formula	symmetry	case	functional	remark	result
Zr4CO	Pnc2	-	r2SCAN	-	DOS within ~0.4 eV of E_F 0.681 states/eV per atom
Co2AgAl	P3m1	(11-20) surface, 8.1 Å film	r2SCAN+rVV10	doubtful: it includes the strain energy of another functional's geometry	surface formation energy 1.59 J m-2
Pd2Ni	-	(001) thin film, about 12 Å thick ({110} on the underlying cubic axes), with Pt for the outermost Pd	PBEsol	-	computed bandgap 0.00 eV
Ba6Sr8Ca	R-3	-	PET-OMAD-S (machine-learned potential)	-	formation energy from the elements 0.04 eV per atom
ScBiTe3	R3m	nanosheet, 1 layer	HSE06+D3	-	computed min. direct gap 1.870 eV
SrRh2O6	P-31m	(11-20) surface plane, 10.4 Å film	HSE06	doubtful: the cells may be in different spin or electronic states, so their differences needn't come from the stated change	ionization energy 6.37 eV
ordered Ga0.8Al0.2As	Imm2	(100) surface plane, 8.1 Å film	optB88-vdW	-	ionization energy 5.12 eV
ordered Ga0.75Al0.25P0.75As0.25	Pm	-	GW (G0W0@HSE06)	-	computed bandgap 2.32 eV
NbSeI	F-43m	-	HSE06	doubtful: it includes the strain energy of another functional's geometry	formation energy from the elements -0.90 eV per atom
LuScO3	Pnma	-	r2SCAN+rVV10	-	computed bandgap 5.17 eV
cubic Yb4As3	-	neutral Xe_i, 28-atom cell, As-rich	r2SCAN	-	ΔE_f 7.10 eV
Pd2PtF9	P321	-	optB86b-vdW	doubtful: it includes the strain energy of another functional's geometry	ΔE_mix vs. P321 PdF3 and P321 PtF3 -1.375 meV/atom
HfTaGe	Pnma	-	BEEF-vdW	-	DOS within ~0.4 eV of E_F 0.507 states/eV per atom
K3CrH6	Fm-3m	neutral Cr_i, 40-atom cell	PBEsol+DMFT	-	largest local d moment surviving at long times in the paramagnet 4.302 μB; maximum short-time (τ = 0) d-shell moment 4.376 μB
WRu3	I4/mmm	(100) surface plane, 3.8 Å film	HSE06	-	DOS within ~0.2 eV of E_F 0.805 states/eV per atom
SrCa2Cu2	P4/mbm	-	rev-vdW-DF2	-	DOS within ~0.4 eV of E_F 0.698 states/eV per atom
TiNbCAs	P-3m1	(11-20) surface, 8.1 Å film	MS0	-	vacuum work function 4.13 eV
hexagonal Mg3BN3	-	vanadium incorporated on the Mg sublattice (3-fold site), 1 in 24	r2SCAN	doubtful: the moment doesn't fit the electron count, so bands are partly filled on this k-mesh	net spin magnetization integrated over the cell 2.875 μB; largest single-site spin moment (m_max) 1.895 μB
OsOF3	Cmcm	sheet, 1 layer	rev-vdW-DF2	-	vacuum work function 7.95 eV
Ta4W5	P-3m1	(10-10) surface plane, 15.7 Å film	HSE06	-	vacuum work function 4.11 eV
Nb3Ag2	I4/mmm	(110) surface plane, 9.5 Å film	vdW-DF3-opt1	-	computed bandgap 0.00 eV
ordered Rb2KAs0.25P0.75	Imm2	-	r2SCAN	-	ΔE_mix vs. P63/mmc Rb2KAs and P63/mmc Rb2KP 0.635 meV/atom
YScZnIn	P42/mmc	-	LDA	-	formation energy from the elements -0.44 eV per atom
Cr2Pd4AgAu	I4/mmm	-	HSE06	doubtful: the cells may be in different spin or electronic states, so their differences needn't come from the stated change	DOS within ~0.4 eV of E_F 0.315 states/eV per atom; spin polarisation near the Fermi level 20.67 %; largest single-site spin moment (m_max) 3.796 μB
Ti2N	P-31m	(10-11) surface plane, 9.7 Å film	HSE06	-	DOS within ~0.2 eV of E_F 0.519 states/eV per atom
SrLaFeSnO6	Pc	Sb substituting for Sn, 1 in 4	r2SCAN+rVV10	not the ground state	net spin magnetization integrated over the cell 19 μB; largest single-site spin moment (m_max) 3.994 μB
NbW2S3Te3	Cm	neutral Va_W (10-fold site), 27-atom cell, from the pure elements	rVV10	-	ΔE_f 2.69 eV
Zr3Cu5	P4/mmm	-	PBEsol	-	DOS within ~0.4 eV of E_F 0.650 states/eV per atom
Sc3InGaN5	Imm2	(010) surface, 6.8 Å film	MS0	-	EA 2.72 eV
Mg2Sc2Pt3	R-3m	(11-20) surface, 9.1 Å film	PBEsol	-	DOS within ~0.2 eV of E_F 0.539 states/eV per atom
SrHf3As4	P63/mmc	-	r2SCAN	-	DOS within ~0.4 eV of E_F 0.330 states/eV per atom
ScAg2InO4	P-3m1	(10-10) surface plane, 11.2 Å film	r2SCAN	-	surface formation energy 0.84 J m-2